compound & case & functional & result \\
\hline
diamond (C) & Zn at a substitutional site, charge -1, spin 1/2, about C3v symmetry, nucleus: C with 4 C at 1.51 to 1.56 Å, 4.15 Å from the atom with the most spin, mean of 3 alike & HSE06 & isotropic ¹³C hyperfine coupling a 3.83 MHz; axial ¹³C hyperfine coupling b (A∥ = a + 2b) 1.85 MHz; net spin on the atom (in its Voronoi cell) 0.013 electrons; net s spin on the atom (in its PAW sphere) 0.001 electrons; net p spin on the atom (in its PAW sphere) 0.007 electrons \\
4H-CSi & Mg–Al complex (Mg$_\text{Si}$–Al$_\text{Si}$), 4H polytype, charge 0, spin 3/2, on the hexagonal site of Si and the quasi-cubic site of Si, about Cs symmetry, nucleus: C with 2 Si at 1.83 Å, 1 Al at 1.96 Å and 1 Mg at 2.10 Å, with the most spin & PBEsol on HSE06 geometries & isotropic ¹³C hyperfine coupling a 8.55 MHz; axial ¹³C hyperfine coupling b (A∥ = a + 2b) 11.8 MHz; net spin on the atom (in its Voronoi cell) 0.446 electrons \\